DFT results

| Compound | Space group | Theory | ΔE_mix vs. Fm-3m CdSe and Fm-3m SnSe [meV per atom] |
|---|---|---|---|
| CdSnSe2 | P4/mmm | RPA@r2SCAN | 17.10 |